Calculated properties

Formula  Symmetry  Functional  Result
C2H3BF4LiN  P21/c  r2SCAN+rVV10  lithium electric field gradient (V_zz) -0.112 ×10²¹ V/m²; electric field gradient asymmetry η at the lithium nucleus 0.71; Li quadrupolar coupling constant C_Q (absolute value) 0.108 MHz; maximum lithium nuclear quadrupole resonance (NQR) frequency 0.058 MHz; boron electric field gradient (V_zz) -0.38 ×10²¹ V/m²; electric field gradient asymmetry η at the boron nucleus 0.18
CaRh3B2  P6/mmm  r2SCAN  boron electric field gradient (V_zz) 0.09 ×10²¹ V/m²; electric field gradient asymmetry η at the boron nucleus 0.00; B quadrupolar coupling constant C_Q (absolute value) 0.090 MHz; maximum boron nuclear quadrupole resonance (NQR) frequency 0.045 MHz
RbYSe2O6  Pnma  r2SCAN  rubidium electric field gradient (V_zz) 4.19 ×10²¹ V/m²; electric field gradient asymmetry η at the rubidium nucleus 0.12; Rb quadrupolar coupling constant C_Q (absolute value) 13.5 MHz; maximum rubidium nuclear quadrupole resonance (NQR) frequency 6.77 MHz; yttrium electric field gradient (V_zz) 1.28 ×10²¹ V/m²; electric field gradient asymmetry η at the yttrium nucleus 0.18
TiAgTlF6  P3  r2SCAN  thallium electric field gradient (V_zz) 1.32 ×10²¹ V/m²; electric field gradient asymmetry η at the thallium nucleus 0.00; silver electric field gradient (V_zz) 3.18 ×10²¹ V/m²; electric field gradient asymmetry η at the silver nucleus 0.00; titanium electric field gradient (V_zz) 0.48 ×10²¹ V/m²; electric field gradient asymmetry η at the titanium nucleus 0.00